Simulation summary

Formula & Symmetry & System & Theory & Remark & Result \\
\hline
LaI3 & Cmcm & sheet, 2 layers & HISS & - & electron affinity 3.7 eV \\
Nb3Mo3CoAl & R3 & Fe substituting for Co, 1 in 4 & SOGGA & - & mean density of states in a window of roughly ±0.4 eV centred on EF 1.040 states/eV per atom; spin polarization near the Fermi level 6.27 %; total spin moment per cell 7.188 μB; maximum atom-resolved spin moment 1.786 μB \\
MgO6Pd3 & Cmmm, #65 & Li(Mg) center, substituted fraction x = 1/4 & r²SCAN+D3(BJ)-ATM & doubtful & total spin moment per cell 0.256 μB; maximum atom-resolved spin moment 0.054 μB \\
InLa12Y3 & P4/mmm, #123 & - & r²SCAN & - & unit cell dimension a 5.176 Å; c-axis lattice parameter 21.08 Å \\
SrYAgSSe2 & Cmcm & - & PBEsol & - & transverse elastic wave velocity in the polycrystal 2.328 km/s; Debye characteristic temperature from elastic data 269.2 K \\
C7Cr3Ta4 & R3, #146 & vanadium dopant on a Ta site (site 1 of 2), substituted fraction x = 1/8 & PBEsol & doubtful & mean density of states in a window of roughly ±0.4 eV centred on EF 0.497 states/eV per atom; spin polarization near the Fermi level 12.19 %; total spin moment per cell 3.686 μB; maximum atom-resolved spin moment 1.535 μB \\
Al4Cu7Ga & P-1, #2 & neutral Cu(Al) center (next to 4 Al and 8 Cu), 24-site supercell, all Δμ = 0 relative to the elemental phases & HSE06 & doubtful: it includes the strain energy of another functional's geometry & formation energy E_f 0.0 eV \\
Pb2CdSeTe2 & P3m1 & neutral Cd-on-Te antisite (next to 6 Pb), 24-atom cell & M06-SX & - & calculated largest gap near EF 0.569 eV; calculated gap between the highest occupied and lowest unoccupied levels 0.000 eV \\
Ag6CsRbS2Te2 & Cm, #8 & - & r²SCAN & - & formation energy from the elements -0.5 eV/atom \\
Ag2InY3(1 0 1) surface & P4/mmm, #123 & 6.8 Å thin film & HSE06 & - & mean density of states in a window of roughly ±0.2 eV centred on EF 0.521 states/eV per atom \\
Cl6KRb2Rh & P-3m1, #164 & - & HSE06 & - & unit cell dimension a 7.194 Å; c-axis lattice parameter 7.632 Å \\
tetragonal zircon bismuth vanadate & I41/amd, #141 & Ag(V) center, substituted fraction x = 1/6 & HSE06 & doubtful & total spin moment per cell 2 μB \\
Bi2PSn4 & R-3m, #166 & neutral Sn(i) center, 28-atom host supercell & r²SCAN & - & largest displacement of a host atom 0.916 Å \\
In2CuMnS4 & I-42m & Tl substituting for In, 1 in 8 & MACE-MPA-0 (machine-learned potential) & - & substitution energy E_sub 0.2 eV \\
IrO6Ru2(0001) surface & P-3m1, #164 & 8.2 Å thin film & HSE06 & doubtful: it includes the strain energy of another functional's geometry & surface energy σ 1.4 J/m² \\
Hf3Mg5(1 1 0) surface & P4/mmm, #123 & 11.0 Å thin film & MS0 & - & work function φ 3.7 eV \\